DFT results

HfCuGe$_2$ (space group P4/nmm), yttrium atom occupying a hafnium lattice site ($\mathrm{Y_{Hf}}$), 1 in 8
functional: AM05
electronic density of states near the Fermi level (within about 0.4 eV): 0.387 states/eV per atom

Pd$_2$BiTe$_3$ (space group P-3m1), molybdenum atom occupying a bismuth lattice site ($\mathrm{Mo_{Bi}}$), 1 in 6
functional: r2SCAN+rVV10
electronic density of states near the Fermi level (within about 0.4 eV): 0.521 states/eV per atom